Simulation summary

clean ruthenium (0001) surface, reaction [C6H15O3Si]* + Hf(OtBu)4 → OtBu* + [C6H15O3Si]Hf(OtBu)3* (Hf(OtBu)4 = tetrakis(tert-butoxo)hafnium) at a full inhibitor layer of trimethoxy(propyl)silane (bound by Si(nPr)(OMe)3 → SiC6H15O3* + ½ H2; 1.9 per nm²), surface cell area 1.57 nm², p = 10 Pa | transition-state theory on r2SCAN+rVV10 (remark: not checked against measurements; a structure isn't fully relaxed; from a constrained structure, not a true saddle; with estimated vibrations) | lg(A/s⁻¹) for the forward reaction of the adsorbed reactant, T = 250 °C 11.8 | log10 of the rate constant from the adsorbed state in s⁻¹ at 250 °C -17.5
bare W(110), reaction [C5H14NSi]* + Hf(NEtMe)4 → NEtMe* + [C5H14NSi]Hf(NEtMe)3* (Hf(NEtMe)4 = tetrakis(ethylmethylamido)hafnium) at a full inhibitor layer of (dimethylamino)trimethylsilane (bound by SiMe3(NMe2) → SiC5H14N* + ½ H2; 2.0 per nm²), 1.48 nm² cell, gas at 10 Pa | transition-state theory on r2SCAN+rVV10 (remark: not checked against measurements; from a constrained structure, not a true saddle; with estimated vibrations) | lg(A/s⁻¹) for the forward reaction of the adsorbed reactant, T = 250 °C 9.4 | log10 of the rate constant from the adsorbed state in s⁻¹ at 250 °C -13.0
amorphous Si₃N₄ film surface with NH₂ and NH site densities of 4.3 and 4.3 nm⁻², respectively, reaction Ru(chd)(CO)3 → Ru(chd)(CO)2* + CO (Ru(chd)(CO)3 = tricarbonyl(1,3-cyclohexadiene)ruthenium) at a full inhibitor layer of acetylacetone (enol) (bound by Hacac + NH2* → C5H7O2* + NH3; 3.4 per nm²), surface cell area 1.16 nm², p = 10 Pa | transition-state theory on r2SCAN+rVV10 (remark: not checked against measurements; from a constrained structure, not a true saddle; its edge-sharing tetrahedra may be unusually reactive; one patch of a glass that a learned potential made; the slab has a lower form; with estimated vibrations) | lg(A/s⁻¹) for the forward reaction of the adsorbed reactant, T = 250 °C 13.4 | log10 of the rate constant from the adsorbed state in s⁻¹ at 250 °C -40.6
methylated amorphous SiO₂ with 2.8 × 10¹⁴ Si-CH₃/cm² and 1.4 × 10¹⁴ OH/cm² (SiOCH model), reaction [C2H3O2]* + Ru(EtCp)(NC4H4) → EtCp* + [C2H3O2]Ru(NC4H4) (Ru(EtCp)(NC4H4) = (ethylcyclopentadienyl)(pyrrolyl)ruthenium) at a full inhibitor layer of acetic acid (bound by AcOH + OH* → C2H3O2* + H2O; 0.7 per nm²), surface cell area 1.45 nm², p = 10 Pa | transition-state theory on r2SCAN+rVV10 (remark: not checked against measurements; a higher saddle may lie on the way; from a constrained structure, not a true saddle; one patch of a glass that a learned potential made; the constraint may raise the top; the slab may have a lower form; with estimated vibrations) | lg(A/s⁻¹) for the forward reaction of the adsorbed reactant, T = 250 °C 11.8 | log10 of the rate constant from the adsorbed state in s⁻¹ at 250 °C -24.6
clean copper (111) surface, reaction HfCp(NMe2)3 → Hf(C5H5)(NMe2)2* + NMe2* (HfCp(NMe2)3 = (cyclopentadienyl)tris(dimethylamido)hafnium) at a full inhibitor layer of benzenethiol (bound by PhSH → C6H5S* + ½ H2; 5.4 per nm²), less one molecule per cell,, surface cell area 1.48 nm², p = 10 Pa | transition-state theory on r2SCAN+rVV10 (remark: not checked against measurements; a surface atom is drawn up, over an unknown barrier; from a constrained structure, not a true saddle; the inhibitors move aside, over an unknown barrier; with estimated vibrations) | lg(A/s⁻¹) for the forward reaction of the adsorbed reactant, T = 250 °C 9.8 | log10 of the rate constant from the adsorbed state in s⁻¹ at 250 °C -27.8
OH-terminated amorphous HfO₂ (6.7 OH nm⁻²), reaction [C6H6N]* + Ru(EtCp)2 → EtCp* + [C6H6N]Ru(EtCp) (Ru(EtCp)2 = bis(ethylcyclopentadienyl)ruthenium) at a full inhibitor layer of aniline (bound by aniline + OH* → C6H6N* + H2O; 4.2 per nm²), surface cell area 1.19 nm², p = 10 Pa | transition-state theory on r2SCAN+rVV10 (remark: not checked against measurements; from a constrained structure, not a true saddle; one patch of a glass that a learned potential made; with estimated vibrations) | lg(A/s⁻¹) for the forward reaction of the adsorbed reactant, T = 250 °C 12.5 | log10 of the rate constant from the adsorbed state in s⁻¹ at 250 °C -42.7
TiN (100), bare, reaction [C4H12NSi]* + Mo(NtBu)2(NMe2)2 → NMe2* + [C4H12NSi]Mo(NtBu)2(NMe2)* (Mo(NtBu)2(NMe2)2 = bis(tert-butylimido)bis(dimethylamido)molybdenum) at a full inhibitor layer of bis(dimethylamino)dimethylsilane (bound by SiMe2(NMe2)2 → SiC4H12N* + C2H6N*; 1.1 per nm²), surface cell area 1.78 nm², p = 10 Pa | transition-state theory on r2SCAN+rVV10 (remark: not checked against measurements; its electronic state is in doubt; with estimated vibrations) | lg(A/s⁻¹) for the forward reaction of the adsorbed reactant, T = 250 °C 8.6 | log10 of the rate constant from the adsorbed state in s⁻¹ at 250 °C -17.9